lattice diffusion of H in Ru was studied in RPBE+D4 (remark: the same calculation in r2SCAN missed its lab check), where its migration energy of the H interstitial equals 0.53 eV. H diffusion along the Σ17 (410)[001] symmetric tilt grain boundary in fcc Cu was studied in GGA-PBEsol (remark: the same calculation in r2SCAN missed its lab check), where its diffusion barrier of interstitial H along [001] equals 0.20 eV and its diffusion barrier of interstitial H along [14̄0] equals 0.57 eV.